| crystal | space group | functional | incompressibility [GPa] |
|---|---|---|---|
| HgZn5S3Se3 | P3m1 | PET-OMat-S+D3(BJ) (machine-learned potential) | 65 |
| Al4PAs2Sb | Pmm2 | DFT (PBEsol) | 70 |
| In4P2BiSb | P3m1 | DFT (PBEsol) | 49 |
| LuZr4 | #87 | DFT (PBEsol) | 84 |
| ZrNi2Cu3 | #191 | DFT (PBEsol) | 176 |
| CsNaCdO2 | #12 | MACE-MPA-0 (machine-learned potential) | 37 |
| MgBeSn2P4 | I-4 | PET-OMAD-S (machine-learned potential) | 66 |
| Ti2PdSi2 | P4/mbm | DFT (PBEsol) | 170 |
| PdCuSc2 | #225 | DFT (PBEsol) | 111 |
| In2GaAlSb4 | #115 | r2SCAN meta-GGA | 49 |
| HfNbPd | #129 | PET-OMat-S (machine-learned potential) | 134 |
| YAlC | Cmcm | DFT (PBEsol) | 107 |